Simulation summary

clean Ir(111) surface after uptake of 11.8 N atoms/nm², removal of one surface atom as Ir(g), surface unit cell of 0.76 nm² by r2SCAN+rVV10 (remark: not checked against measurements; an upper bound) → minimum removal energy over the sites sampled, any ligands coming from the surface 8.58 eV
Si0.5Ge0.5(100)-(2×1) with one H on each dimer atom, after exchanging 6.5 H per nm² for Br, removal of one surface atom as SiBr(g), surface unit cell of 1.23 nm² by RPBE//r2SCAN+rVV10 (remark: not checked against measurements; an upper bound; one random arrangement of the alloy) → minimum removal energy over the sites sampled, any ligands coming from the surface 3.99 eV
AlN(10-10), with one OH on each top Al and one H on each top N, after adsorbing 4.3 HCl per nm², removal of one surface atom as AlCl3(g), surface unit cell of 0.93 nm² by HSE06//r2SCAN+rVV10 (remark: not checked against measurements; a rebuilt layer, which a real surface needn't reach; an upper bound; the starting surface has a lower form) → minimum removal energy over the sites sampled, any ligands coming from the surface 4.40 eV
Si(111):H with one H on every top-layer Si atom, plus 3.5 adsorbed H per nm², removal of one surface atom as SiH4(g), surface unit cell of 1.15 nm² by rev-vdW-DF2//r2SCAN+rVV10 (remark: not checked against measurements; a rebuilt layer, which a real surface needn't reach; an upper bound) → minimum removal energy over the sites sampled, any ligands coming from the surface 1.17 eV
initially bare InP(110), after adsorbing 4.1 Cl per nm², removal of one surface atom as InCl(g), 1.47 nm² cell by r2SCAN+rVV10 (remark: not checked against measurements; a rebuilt layer, which a real surface needn't reach; an upper bound) → minimum removal energy over the sites sampled, any ligands coming from the surface 2.62 eV
InGaZnO4 (amorphous, initially bare) after 2-for-1 substitution of Br for O at 3.4 O sites per square nanometer, removal of one surface atom as GaBr3(g), surface unit cell of 1.16 nm² by HSE06//r2SCAN+rVV10 (remark: not checked against measurements; a rebuilt layer, which a real surface needn't reach; an upper bound; one patch of a glass that a learned potential made) → minimum removal energy over the sites sampled, any ligands coming from the surface 2.26 eV
otherwise bare NiSi(010) slab (Pnma, with b the smallest lattice parameter) carrying 10.6 F adatoms per nm², removal of one surface atom as SiF4(g), surface unit cell of 1.13 nm² by rev-vdW-DF2//r2SCAN+rVV10 (remark: not checked against measurements; a rebuilt layer, which a real surface needn't reach; an upper bound; the starting surface has a lower form) → minimum removal energy over the sites sampled, any ligands coming from the surface 0.76 eV
OH/NH-terminated β-Si3N4(0001) (6.0/6.0 per nm²) after swapping 6.0 OH per nm² for F, removal of one surface atom as SiF4(g), surface unit cell of 1.50 nm² by rev-vdW-DF2//r2SCAN+rVV10 (remark: not checked against measurements; an upper bound; the starting surface has a lower form) → minimum removal energy over the sites sampled, any ligands coming from the surface 8.10 eV
Ge(111), with one H on each top Ge atom, after replacing 2.4 H per nm² by I, removal of one surface atom as GeI(g), 1.25 nm² cell by r2SCAN+rVV10 (remark: not checked against measurements; an upper bound) → minimum removal energy over the sites sampled, any ligands coming from the surface 5.13 eV
clean Mo(100) surface after uptake of 5.1 F atoms/nm², removal of one surface atom as MoF4(g), surface unit cell of 0.79 nm² by r2SCAN+rVV10 (remark: not checked against measurements; an upper bound; r2SCAN+rVV10's magnetism here may be an artefact) → minimum removal energy over the sites sampled, any ligands coming from the surface 7.56 eV
clean Al(100) surface after uptake of 18.9 H atoms/nm², removal of one surface atom as AlH3(g), surface unit cell of 1.27 nm² by RPBE//r2SCAN+rVV10 (remark: not checked against measurements; an upper bound) → minimum removal energy over the sites sampled, any ligands coming from the surface 0.97 eV
TiN(111), with a full layer of O in the places of the next N, after adsorbing 19.4 F per nm², removal of one surface atom as TiF4(g), surface unit cell of 0.93 nm² by rev-vdW-DF2//r2SCAN+rVV10 (remark: not checked against measurements; a rebuilt layer, which a real surface needn't reach; an upper bound) → minimum removal energy over the sites sampled, any ligands coming from the surface 1.08 eV
clean W(110) surface after uptake of 14.2 Cl atoms/nm², removal of one surface atom as WCl5(g), surface unit cell of 0.85 nm² by rev-vdW-DF2//r2SCAN+rVV10 (remark: not checked against measurements; a rebuilt layer, which a real surface needn't reach; an upper bound) → minimum removal energy over the sites sampled, any ligands coming from the surface 1.06 eV
rearranged form of α-cristobalite SiO2(101) with NH2, after replacing 3.7 NH2 per nm² by Cl, removal of one surface atom as SiCl4(g), surface unit cell of 1.63 nm² by RPBE//r2SCAN+rVV10 (remark: not checked against measurements; an upper bound; the surface is metastable, as it has a lower form) → minimum removal energy over the sites sampled, any ligands coming from the surface 11.29 eV
monoclinic HfO2(001) surface, aminated to give 3.8 bridging NH2 and 3.8 bridging OH per nm², onto which 7.6 HCl per nm² have been adsorbed, removal of one surface atom as HfCl4(g), surface unit cell of 1.05 nm² by r2SCAN+rVV10 (remark: not checked against measurements; a rebuilt layer, which a real surface needn't reach; an upper bound; the starting surface has a lower form) → minimum removal energy over the sites sampled, any ligands coming from the surface 3.84 eV
OH/H2O-terminated GaN(0001) (3:1, one ligand on every top Ga) after HF adsorption at 7.6 nm⁻², removal of one surface atom as NH3(g), surface unit cell of 1.05 nm² by RPBE//r2SCAN+rVV10 (remark: not checked against measurements; a rebuilt layer, which a real surface needn't reach; an upper bound; the polar slab has an unscreened field; the starting surface has a lower form) → minimum removal energy over the sites sampled, any ligands coming from the surface -0.45 eV
(111) surface of cubic bixbyite Y2O3, initially clean, after substitution of 2 Cl for each of 6.2 O atoms per nm², removal of one surface atom as YCl3(g), surface unit cell of 1.94 nm² by RPBE//r2SCAN+rVV10 (remark: not checked against measurements; a rebuilt layer, which a real surface needn't reach; an upper bound) → minimum removal energy over the sites sampled, any ligands coming from the surface 1.66 eV
initially bare α-Al2O3(0001) slab carrying 10.2 adsorbed HBr per nm², removal of one surface atom as H2O(g), surface unit cell of 1.37 nm² by r2SCAN+rVV10 (remark: not checked against measurements; a rebuilt layer, which a real surface needn't reach; an upper bound) → minimum removal energy over the sites sampled, any ligands coming from the surface 0.90 eV
initially bare Ni(111), after adsorbing 9.6 H per nm², removal of one surface atom as Ni(g), 0.62 nm² cell by r2SCAN+rVV10 (remark: not checked against measurements; an upper bound; its electronic state is in doubt) → minimum removal energy over the sites sampled, any ligands coming from the surface 6.18 eV
initially bare Cu(110), after adsorbing 16.7 Br per nm², removal of one surface atom as Cu(g), 0.72 nm² cell by RPBE//r2SCAN+rVV10 (remark: not checked against measurements; a rebuilt layer, which a real surface needn't reach; an upper bound) → minimum removal energy over the sites sampled, any ligands coming from the surface 3.73 eV
surface-hydroxylated bixbyite In2O3(111) (3.4 × 10¹⁴ bridging OH/cm²) after HCl uptake of 4.5 × 10¹⁴ cm⁻², removal of one surface atom as H2O(g), surface unit cell of 1.78 nm² by RPBE//r2SCAN+rVV10 (remark: not checked against measurements; a rebuilt layer, which a real surface needn't reach; an upper bound) → minimum removal energy over the sites sampled, any ligands coming from the surface 0.20 eV
surface-fluorinated MgO(111) with an initial bridging F density of 13.1 nm⁻² and 2 additional F in place of each of 3.3 O per nm², removal of one surface atom as MgF2(g), surface unit cell of 0.92 nm² by RPBE//r2SCAN+rVV10 (remark: not checked against measurements; a rebuilt layer, which a real surface needn't reach; an upper bound) → minimum removal energy over the sites sampled, any ligands coming from the surface 3.30 eV
clean Ru(0001) surface after uptake of 7.9 Cl atoms/nm², removal of one surface atom as Ru(g), surface unit cell of 0.76 nm² by r2SCAN+rVV10 (remark: not checked against measurements; an upper bound) → minimum removal energy over the sites sampled, any ligands coming from the surface 7.79 eV
(101) surface of anatase TiO2, initially clean, following adsorption of 2.6 HF nm⁻², removal of one surface atom as H2O(g), surface unit cell of 1.16 nm² by RPBE//r2SCAN+rVV10 (remark: not checked against measurements; an upper bound) → minimum removal energy over the sites sampled, any ligands coming from the surface 0.49 eV